According to r²SCAN, Ti_Ru at the (0001) I2 stacking fault in Ru (#194) (remark: not checked against measurements) has a segregation energy at the site closest to the fault plane (negative = bound) of -0.259 eV. According to HSE06 on r2SCAN geometries (VASP), substitutional Bi on the Si site at the (4,4) quadruple Shockley stacking fault on the (0001) plane in SiC (#186) (4H polytype, Zhdanov notation read towards the Si face, charge state +1) (remark: not checked against measurements; uncertain by about 0.01 eV from the potential step across the fault) has a segregation energy (on the site nearest the fault plane, negative if bound, from the bulk's hexagonal site, from the side of the polar fault on which the guest's energy is lower) of 0.127 eV.